According to r2SCAN meta-GGA, orthorhombic La2Au3Ge (space group Pmm2) has an interband part of Im ε(ω) at a photon energy of 3 eV of 9.0 and an interband part of Im ε(ω) at a photon energy of 5 eV of 7.7.
According to r²SCAN shifted to the HSE06 gap, AcIO5 (space group C2/c) has a refractive index n (λ → ∞) of 1.89, an ε∞ of 3.56, a refractive index n (λ = 589 nm) of 1.93, a Δn(λ → ∞) of 0.035, an optical anisotropy Δn (589 nm) of 0.043 and an Abbe number of 30.
At the r2SCAN meta-GGA level, orthorhombic Y2MgCo2 (space group Immm) shows an elastic stiffness constant C44 of 22.0 GPa, an elastic stiffness constant C55 of 35.6 GPa and an elastic stiffness constant C66 of 33.4 GPa.
At the r²SCAN+rVV10 level, monoclinic Na3CuSnSe4 (space group P21/c) shows an elastic stiffness constant C44 of 14.1 GPa, an elastic stiffness constant C55 of 13.5 GPa, an elastic stiffness constant C66 of 13.6 GPa, an elastic stiffness constant C15 of 4.5 GPa, an elastic stiffness constant C25 of -0.6 GPa and an elastic stiffness constant C35 of 1.8 GPa.